The band of the umbrella of CH3 bonded to Si (one mode per cell) at the reacting site after the step SiH3CH3(g) → SiH2CH3* + H* (at neighbouring atoms of two dimers in one row (bare Si and bare Ge)) on bare Si(001)-2×1 (cell area 2.4 nm²) was studied in r²SCAN+rVV10 (remark: not checked against measurements; this method's intensities are noisy on Si and Ge, and weak ones by twofold or more; the product may have lower forms), where its surface-normal component of the infrared intensity per cell equals 3.8 km/mol. Within DFT (PBEsol), the band of the antisymmetric Hf-Cl stretch of Cl bonded to Hf (one mode per cell) at the reacting site after the step N-H* + HfCl4 → N-HfCl3* + HCl on low-cristobalite SiO2(101) (NH2 coverage: 4.9 nm⁻²) (cell area 1.6 nm²) (remark: not checked against measurements; one of several forms of this termination; the product may have lower forms; less sure, as it couples to atoms that were held) is found to have a surface-normal component of the infrared intensity per cell of 5.0 km/mol.